Calculations on the neutral Au vacancy (site 1 of 2) in Au4In10Bi [#2] (30-atom cell) with HISS yield an electronic DOS in a window of about ±0.4 eV centered on the Fermi energy of 0.331 states/eV per atom. With DFT-LDA, we obtain for Pt substituting for Fe in YFe2SiP [#107] (1 in 10) (remark: doubtful: it includes the strain energy of another functional's geometry) a substitution energy E_sub of -0.15 eV. With HISS, we obtain for the (010) face of Sc6Au5Ga [#65] (7.1 Å film) (remark: doubtful: it includes the strain energy of another functional's geometry) a surface energy γ of 1.27 J m-2. With r²SCAN, we obtain for a neutral Ca-on-Cu antisite (site 1 of 3) in Ca2Cu4GaSi3 [P-4m2] (30-atom cell) an electronic DOS in a window of about ±0.4 eV centered on the Fermi energy of 0.362 states/eV per atom. Calculations on the (11-20) surface of MgO [P63mc] (4.9 Å film) with GGA-PBEsol yield an E_vac − E_CBM of 2.68 eV. Measurements on MgO (Fm-3m) find an electron affinity of 1.2 eV. With HSE, we obtain for the neutral Ru vacancy in RuNi2Cu [#187] (36-atom cell, from the pure elements) (remark: doubtful: it includes the strain energy of another functional's geometry) a formation enthalpy of 1.31 eV. Calculations on Y substituting for Sc (next to 12 Ga) in Sc3Cu2Ga9 [Immm] (11.1% Y) with HISS yield an electronic DOS in a window of about ±0.4 eV centered on the Fermi energy of 0.270 states/eV per atom. Calculations on C substituting for Se (3-fold site) in laitakarite (Bi4Se3) [#166] (1 in 12) with HISS yield a calculated widest band gap in the vicinity of the Fermi level of 0.257 eV and a calculated gap between the highest occupied and lowest unoccupied levels of 0.000 eV. With GAM, we obtain for Mn substituting for In (site 1 of 2) in epsilon-InSe (1 in 16) (remark: doubtful: it includes the strain energy of another functional's geometry) a substitution energy E_sub of 0.43 eV. Calculations on the (100) surface of Fr2SnI4 [I4/mmm] (9.2 Å film) with MS0 yield an ionization potential (IP) of 4.67 eV. Calculations on Mg2YPd [#63] with HSE yield an electronic DOS in a window of about ±0.2 eV centered on the Fermi energy of 0.458 states/eV per atom. Calculations on Cd substituting for Ga in orthorhombic Ga2Se3 (1 in 18) with GGA-PBEsol yield a calculated widest band gap in the vicinity of the Fermi level of 0.608 eV and a calculated gap between the highest occupied and lowest unoccupied levels of 0.000 eV. As measured, undoped Ga2Se3 (phase not stated) has a band gap of 2.0 eV. Calculations on Mo7CrN8 [#156] with AM05 (remark: doubtful: it includes the strain energy of another functional's geometry) yield an E_form of -0.53 eV/atom. Calculations on the (11-20) face of BaSrPdAl [#160] (6.6 Å film) with v2-sregTM yield a work function of 2.68 eV. Calculations on In substituting for Zn (site 3 of 3) in Zn3Mo2O9 [#11] (1 in 6) with HSE yield a calculated widest band gap in the vicinity of the Fermi level of 3.968 eV and a calculated gap between the highest occupied and lowest unoccupied levels of 0.000 eV. Calculations on the (11-20) face of SrAs [#187] (9.6 Å film) with r2SCAN+SOC (remark: doubtful: it includes the strain energy of another functional's geometry) yield a surface energy γ of 0.83 J m-2.